Simulation summary

HISS gives the point defect Mo_i in m-hafnia (spin-polarized, total moment 0 μB at charge state 0 and 1 μB at charge state -1, not the lowest-energy structure but a metastable one at charge state 0) (remark: a lower electronic state was found; the host also self-traps holes; such values missed their lab check) a PL FWHM (0 K, hole capture, initial charge -1) of 0.39 eV.
HSE06 predicts that the point defect Ta_i in silicon (net spin moment: 3 μB for charge +2, 2 μB for charge +1) (remark: the spin is unsure; such values missed their lab check) has a free-to-bound emission linewidth at 0 K (electron capture in charge state +2) of 0.11 eV and a PL FWHM (0 K, hole capture, initial charge +1) of 0.11 eV.